Simulation summary

InGa7O12 (space group P-1), Ga vacancy, site 2i at 0.16 0.67 0.05 by r2SCAN with HSE06 band edges => number of unpaired electrons per defect of charge +3 0.00, number of unpaired electrons per defect of charge +1 2, number of unpaired electrons per defect of charge 0 1, number of unpaired electrons per defect of charge -2 1, number of unpaired electrons per defect of charge -3 0.00
BiS2 (space group C2/m), (311) surface, ending in S over S and Bi, from the bulk band edges by r2SCAN+rVV10 => IP 5.6 eV
rhombohedral NaBS2 (space group R-3c, No. 167), B_S, on the 18e position, fractional coordinates 0.88, 0, 0.25 by r2SCAN with HSE06 band edges => number of unpaired electrons per defect of charge +2 1, number of unpaired electrons per defect of charge +1 0.00, number of unpaired electrons per defect of charge 0 1, number of unpaired electrons per defect of charge -1 0.00, number of unpaired electrons per defect of charge -2 1
InSbSe (space group Cm), F on Se's site, site 2a at 0.89 0 0.22, in the growth that favours it most by r2SCAN+rVV10 with HSE06 band edges (remark: further charges may be stable) => formation energy in the +1 charge state with the Fermi level at the valence band maximum 0.46 eV, formation energy in the 0 charge state with the Fermi level at the valence band maximum 1.56 eV, formation energy in the -1 charge state with the Fermi level at the valence band maximum 2.52 eV